gas-phase reaction SiHEt3 → SiHEt2 + Et by PBE0-D3(BJ) → Si-C bond length to the leaving ligand in the reactant 1.882 Å, sum of Wiberg-Mayer bond orders to the leaving ligand 0.89, relaxed force constant of the bond that breaks 274 N/m, Bader charge of the leaving ligand in the reactant -0.70 e, bond snapping energy (electronic, unrelaxed fragments) 400 kJ mol⁻¹
gas-phase reaction Zr(vinyl)4 → ZrH(vinyl)3 + C2H2 by transition-state theory on CCSD(T)//ωB97M-V (remark: not checked against measurements; the saddle lies below the separated products) → log10 of the HPL rate constant k∞ in s⁻¹ at 200 °C -4.7, log10 of the HPL rate constant k∞ in s⁻¹ at 300 °C -1.5, log10 of the HPL rate constant k∞ in s⁻¹ at 400 °C 0.7
post-reactive complex for HfF4 + SiH2Cl2 → Hf(SiHCl2)F3 + HF (silylation, gas phase), singlet state by r2SCAN-D4//ωB97X-D3(BJ) (remark: not checked against measurements) → enthalpy minus the summed enthalpies of the isolated reactants, all at 298 K 153.8 kJ mol⁻¹
reaction Mo((CH3)3CNH)(NH)* → Mo((CH3)3CNH)N* + H* on Mo/N-terminated β-Mo2N(001) by rev-vdW-DF2 (remark: this method missed its lab check) → forward barrier Ea,fwd, referenced to the adsorbed reactant 1.22 eV
gas-phase ion-pair formation e⁻ + BCl2(NEtMe) → BCl(NEtMe)⁺ + Cl⁻ + e⁻ by B2GP-PLYP-D3(BJ)//ωB97X-D3(BJ) (remark: not checked against measurements) → thermochemical reaction threshold ΔE(0 K) 7.78 eV
Hf0.5Zr0.5O2 + 3.12 at.% Ga + 3.12 at.% Ta (cation basis), orthorhombic Pbca, antipolar, stress-free, Hf15Zr15GaTaO64 SQS supercell, one configuration by r2SCAN+rVV10 (remark: not checked against measurements) → energy difference from the polar Pca2_1 phase, E − E(Pca2_1) -12.4 meV per formula unit
second intermediate in the NH3-assisted hydrolysis of the Si–N bond of Si(NHSiH3)3-NH2 (silicon nitride cluster model) in aqueous solution, 3 further explicit waters, etchant at 1 mol/L, associative path; at this point: adduct by ωB97M-V/SMD//B3LYP-D4 → Si(central)–N(leaving) Wiberg index 0.36, intrinsic atomic orbital (IAO) charge on the Si center 1.70 e, net atomic charge of the leaving N from IAO population analysis -0.77 e, Si-O WBO (newly formed bond) 0.69
SiO2(101) surface (α-cristobalite) bearing 4.9 OH/nm² as single silanols, reaction O-Hf(OMe)3* → O-HfH(OMe)2* + H2C=O (β-hydride elimination; following O-H* + Hf(OMe)4 → O-Hf(OMe)3* + MeOH; the grafted Hf is bonded to one O and one OH of the surface), periodic surface cell, 1.63 nm² by r2SCAN+rVV10 → bond distance of the new Hf-H bond in the product state 1.84 Å
amorphous Ga2O3, O atom (bonded to 3 Ga; 3.10 Å from the defect) at interstitial H (charge +1; as a hydroxyl; nearest metals Ga at 2.4 Å, Ga at 2.5 Å, Ga at 2.6 Å, Ga at 2.7 Å and Ga at 3.2 Å) by LAK on r2SCAN geometries (remark: such values missed their lab check; a learned potential made the glass) → NQCC C_Q for ¹⁷O 4.96 MHz
hydroxylated m-ZrO2(-111) with 4.5 bridging OH/nm², Mo(C6H6)2 adsorbed, simulation cell cross-section 1.33 nm² by ωB97M-V//r2SCAN+rVV10 (remark: not checked against measurements; a structure isn't fully relaxed) → molecular ΔE_ads (negative for binding) -0.99 eV
MoN (space group Pnma), tungsten diffusing interstitially, b < c < a by r2SCAN (remark: not checked against measurements; the perfect host can distort, which makes this less sure) → Em along [010] 2.43 eV, migration barrier in all three dimensions 2.72 eV, solution energy at the highest saddle point, relative to bulk W 11.23 eV, E_int − E_min, with E_int for the true interstitial and E_min for the lowest-energy form, on a host site 0.24 eV, activation energy for migration as a true interstitial, with no stop on a host atom's site 2.76 eV
gaseous n-C5H12⁺, doublet, cation of: pentane by ωB97X-D3(BJ) → least positive Hirshfeld partial charge among the CH3 groups 0.11 e, max. signed Hirshfeld charge on one CH3 group 0.21 e, least positive Hirshfeld partial charge among the CH2 groups 0.17 e, max. signed Hirshfeld charge on one CH2 group 0.26 e, lowest spin population on any one CH3 group from Hirshfeld analysis 0.02, maximum Hirshfeld spin population on a single CH3 group 0.14
zincblende InP (space group F-43m), substitutional oxygen impurity at the phosphorus site, charge 0, spin 1/2, about Td symmetry, nucleus: In with 4 P at 2.56 to 2.58 Å, 6.38 Å from the atom with the most spin, mean of 12 alike by PBEsol on HSE06 geometries (remark: the isotropic part lacks core polarization) → A_iso(¹¹⁵In) 77.3 MHz, axial hyperfine parameter b for indium-115 (with A∥ = a + 2b) 2.50 MHz
Si2W (space group I4/mmm), suspended (110)-oriented film, 1.36 nm in thickness,, 6-atomic-layer-thick film by RPBE on rescaled r2SCAN geometries (remark: this method missed its lab check on elements' work functions) → work function 4.17 eV
NH3⁺ + GeCl2 + 2e⁻ fragmentation channel of gas-phase GeCl2(NH3) under electron impact by ωB97M-V//ωB97X-D3(BJ) (remark: not checked against measurements) → thermochemical reaction threshold ΔE(0 K) 10.96 eV
amorphous Ga-Zn oxide (Ga:Zn = 2:1), Ga atom (neighbours O at 1.77, 1.83 and 1.83 Å; H at 1.73 Å; nearest metal Zn at 2.73 Å; 1.73 Å from the defect) at an O vacancy holding two H (charge +1; as two H on metals; the missing O was bonded to 2 Ga and 1 Zn; nearest metals Zn at 1.8 Å, Ga at 1.9 Å, Ga at 2.2 Å, Ga at 3.0 Å and Ga at 3.3 Å) by HSE06 on r2SCAN geometries (remark: a learned potential made the glass; the structure isn't a minimum in HSE06; this form is never the stable one in HSE06) → s-like net spin within the atom's PAW radius -0.001 electrons, p contribution to the atom's net spin in its projector augmented-wave (PAW) sphere 0.028 electrons, d-orbital spin population in the atom's PAW sphere 0.022 electrons
NiSi (space group Pnma), suspended (001)-oriented film, 0.84 nm in thickness,, 12 atomic layers, Si termination top and bottom, bulk-truncated d12(Si–Ni) = 0.59 Å, ordered N adatoms (5.9 nm⁻²) on the top face only by PBEsol on rescaled r2SCAN geometries (remark: not checked against measurements) → adsorption energy per N atom relative to ½ N2 (negative = bound, no ZPE) -0.23 eV
electron-attachment-induced cleavage of vapor-phase InH(NH2)2 into neutral In(NH2)2 and the atomic hydrogen anion by CCSD(T)//ωB97X-D3(BJ) (remark: not checked against measurements) → thermochemical reaction threshold ΔE(0 K) 2.33 eV
the aqueous cleavage of the Si-Si bond of SiH-Si at a corner of a ten-atom cage cut from silicon and capped with H, as on a (111) face (a cluster model of silicon) by water, 3 further explicit waters, in pure water, associative path by ωB97M-V/C-PCM//B3LYP-D4 (remark: this method missed its lab check) → Gibbs energy of activation at 25 °C taken as the largest increase from the reactants or any preceding minimum 151.5 kJ mol⁻¹, common logarithm of the transition-state theory (TST) rate per bond per second in pure water at 25 °C -13.8
gas-phase dissociative ionization e⁻ + AlH3(NEtMe2) → AlH3 + NEtMe2⁺ + 2 e⁻ by B2GP-PLYP-D3(BJ)//ωB97X-D3(BJ) (remark: not checked against measurements) → thermochemical reaction threshold ΔE(0 K) 8.92 eV
RuO4 on Al-terminated RuAl(100) with 6.5 preadsorbed CH3 per nm², cell cross-section 1.07 nm^2 by rev-vdW-DF2 (remark: the surface itself rearranges; the layer rearranges into a higher form than its reference, and a lower one may exist) → net Bader charge of the adsorbate -5.11 e, adsorption-induced work function change -0.16 eV, maximum harmonic vibrational wavenumber of the adsorbate 561 cm-1
Cu (space group Fm-3m), ruthenium diffusion via vacancies, replacing copper, with a copper-site vacancy as its partner by PBEsol on r2SCAN geometries → magnetic moment of Ru at the transition state 0.0 Bohr magnetons
[VCl(OH)(H2O)4]⁺(aq), octahedral, S = 1 by B3LYP-D4/C-PCM with 12 explicit outer waters → average V–Cl bond length 2.466 Å, V–O(H) bond length (avg.) 1.899 Å, mean bond length ⟨V–Ow⟩ 2.048 Å, number of H-bonds donated by the solute to the outer waters 8, number of hydrogen bonds accepted from outer-sphere water molecules 4
4H-CSi, substitutional calcium impurity at the silicon site, 4H structure, k site of the Si sublattice, defect charge -2, 1e20 defects per cm³, phonon-carrier scattering excluded, isotropic average by PBEsol (partly with r2SCAN force constants) + T-matrix and Boltzmann transport (remark: the same calculation in r2SCAN missed its lab check on dopants that give free carriers; from a small supercell, whose images affect the defect strongly) → LTC at 300 K with the defect modelled solely by its mass difference ΔM 369 W m-1 K-1
monoclinic (P21/c) ZrO2 with Zn on 9.38% of the cation sites and compensating vacancies on 4.69% of the O sites, stress-free, one quasi-random Zr29Zn3O61 cell by HSE06 on r2SCAN+rVV10 geometries (remark: not checked against measurements) → computed band gap Eg (counting any defect levels) 5.05 eV
gas-phase dissociation MoO(acac)⁻ → MoO⁻ + acac, acac: acetylacetonato by ωB97M-V//ωB97X-D3(BJ) (remark: not checked against measurements; spin-contaminated; a ground state's spin is unsure) → reaction energy for dissociation at 0 K 4.89 eV
amorphous In-Ga-Zn oxide (In:Ga:Zn = 3:1:1), In atom (with a share of the trapped electrons; neighbours O at 2.15 and 2.18 Å; nearest metal Zn at 2.85 Å; 1.23 Å from the defect) at an O vacancy (charge 0; the missing O was bonded to 1 In and 3 Zn; nearest metals In at 1.2 Å, Zn at 2.0 Å, Zn at 2.4 Å, Zn at 2.8 Å and Zn at 3.3 Å) by r2SCAN (remark: not checked against measurements; a learned potential made the glass; with the core hole its sign may differ) → ΔEB(In 1s, initial state) with respect to the pristine-film In average 0.68 eV, change in the atom's initial-state In 1s binding energy on introducing the defect 0.24 eV
dissociation of adsorbed CH3C(CH)NH into CH3C(CH)N* and H* on Si-terminated CoSi2(111) by r2SCAN+rVV10//rev-vdW-DF2 (remark: the same calculation in rev-vdW-DF2 missed its lab check) → forward barrier Ea,fwd, referenced to the adsorbed reactant 1.18 eV
dissociation of adsorbed CH3CHCHN(CH2)CH2 into CH2CHCHN(CH2)CH2* and H* on Si-terminated NiSi2(111) by r2SCAN+rVV10//rev-vdW-DF2 (remark: the same calculation in rev-vdW-DF2 missed its lab check) → forward barrier Ea,fwd, referenced to the adsorbed reactant 1.30 eV
bare W(110), one impact of a neutral 25 eV Ar atom, incident along the normal, aimed at a point 0.1 Å from the middle of the widest gap between the top atoms, on a line that passes 1.57 Å from W at the top and 1.73 Å from W at the top, slab at 0 K, depths below the host's highest atom, negative above it by r2SCAN molecular dynamics (remark: one trajectory, not a mean) → projectile dNN (t = 57.6 fs) 2.06 Å, projectile dNN (t = 76.3 fs) 2.58 Å, projectile dNN (t = 90.8 fs) 3.09 Å, projectile dNN (t = 117.9 fs) 3.98 Å, projectile dNN (t = 131.3 fs) 4.44 Å
bare Mo(110), C atom (in C2H5S; bonded to 3 H and C) of the adsorbed product of the step EtSH → SEt* + H* (EtSH dissociates at a bond to H), coverage 0.89 per nm² by r2SCAN ΔSCF on r2SCAN+rVV10 geometries (remark: its lab check passed, but had no case like this; the product may have lower forms) → binding energy Eb of the carbon 1s level with respect to the Fermi energy after calibration to one experimental line 285.17 eV
the gas-phase dissociation CoBr3 → CoBr2 + Br by r2SCAN-D4//ωB97X-D3(BJ) (remark: not checked against measurements) → bond dissociation energy (BDE) at 0 K 2.09 eV